DFT results

With hybrid DFT (HSE06), we obtain for TaW4 [#166] (-1% isotropic strain within the (11-20) plane) an atomic volume of 16 Å³ per atom.
Calculations on ordered MgSe0.25Te0.75 [#65] with DFT (r2SCAN) yield an atomic volume of 25 Å³ per atom.
With hybrid DFT (HSE06), we obtain for NbW3 [#123] an atomic volume of 16 Å³ per atom.
With DFT (PBEsol), we obtain for Ca2HgNP [#123] an atomic volume of 19 Å³ per atom.
Calculations on CuAg8 [I4/mmm] with WC yield an atomic volume of 16 Å³ per atom.
Calculations on ZrTiTa2Si2 [#99] with hybrid DFT (HSE06) yield an atomic volume of 17 Å³ per atom.
Calculations on SnGeTe4 [P-42c] with PET-OMat-S (machine-learned potential) yield an atomic volume of 38 Å³ per atom.
With hybrid DFT (HSE06), we obtain for Sn3GeSi2 [#2] an atomic volume of 27 Å³ per atom.
Calculations on Cs2PbBr3I [#107] with DFT (PBEsol) yield an atomic volume of 45 Å³ per atom.
With DFT (r2SCAN), we obtain for Zr2Co2Zn [C2/m] an atomic volume of 16 Å³ per atom.
With HISS, we obtain for Mo2Si3C5 [R3m] an atomic volume of 11 Å³ per atom.
With SevenNet-0+D3(BJ) (machine-learned potential), we obtain for YLuPAsO8 [#119] an atomic volume of 12 Å³ per atom.
Calculations on Y2ZnIn [Amm2] with DFT (PBEsol) yield an atomic volume of 25 Å³ per atom.
With hybrid DFT (HSE06), we obtain for KNa2BiBr6 [#146] an atomic volume of 35 Å³ per atom.
Calculations on InTeS [Cmcm] (at 3 GPa) with TM yield an atomic volume of 24 Å³ per atom.
Calculations on HfV2O [Cmmm] with LAK yield an atomic volume of 14 Å³ per atom.